DFT results

DFT (LDA) predicts that hexagonal BN (remark: doubtful) has a hole mass (harmonic mean over directions) of 0.893 m_e. DFT-PBEsol gives DyFeCo4 (P-6m2, hexagonal) a net moment of 2.1 μB per atom.